Simulation summary

- LaCoSi (space group P4/nmm), neutral Si-on-Co antisite, 24-atom cell, from the pure elements: MACE-MPA-0 (machine-learned potential) defect formation enthalpy ΔH_f 0.89 eV
- Ti2Cl3Br3 (space group Pm): HSEsol largest local spin magnetic moment μ_spin 0.000 μ_B
- VOClBr (space group Imm2): PBE+D3(BJ) magnetic moment per atom 0.25 Bohr magnetons per atom
- Cu2InAlO4 (space group P2/m), neutral Cu vacancy defect (site 1 of 2), 32-atom cell, from the pure elements: DFT-PBEsol defect formation enthalpy ΔH_f 0.97 eV
- Mg2HgSeTe2 (space group I-4m2): DFT-PBEsol a 4.494 angstrom, lattice constant c 18.52 angstrom
- Ru5Ni (100) (space group Pmn21), 8.1 Å film: rVV10 work function φ 4.79 eV
- TeO3 (100) (space group Pnma), 5.3 Å film: RPBE (remark: doubtful: it includes the strain energy of another functional's geometry) surface energy γ 0.86 J/m²
- rutile WO2: DFT-PBE (remark: doubtful: it includes the strain energy of another functional's geometry) ΔH_f -1.84 eV/atom [measured: WO2 (P21/c): formation enthalpy = -134 kcal/mol, or -1.94 eV/atom]
- MoSTe (space group Cm), sheet, 1 layer: DFT (r2SCAN) (remark: doubtful: it includes the strain energy of another functional's geometry) ΔH_f -0.63 eV/atom
- HfZr3O8 (space group P1): DFT (r2SCAN) (remark: doubtful: it includes the strain energy of another functional's geometry) enthalpy of mixing ΔH_mix from the P21/c end members HfO2 and ZrO2 0.880 meV atom⁻¹
- C (space group R-3m), 2D sheet, 2 layers: DFT (LDA) work function φ 4.72 eV [measured: C (graphene): work function = 4.5 eV (monolayer, undoped)]
- C54 TiSi2 (001), 8.6 Å film: DFT (LDA) work function φ 3.93 eV [measured: TiSi2 (Fddd): work function = 3.95 eV]